With AM05, we obtain for θ-CuAl2 an elastic stiffness c33 of 211 GPa, an elastic stiffness c44 of 29.9 GPa and an elastic stiffness c66 of 53.0 GPa.
With PBE+D3, we obtain for lacunar spinel GaV4Se8 in F-43m a m_spin(V) of 1.14 μ_B.
Calculations on CaSnSiO5 in C2/c with HSEsol yield a high-frequency dielectric constant of 3.12.
With HISS, we obtain for spinel Ge3N4 (on the r2SCAN structure) a computed min. direct gap of 4.11 eV.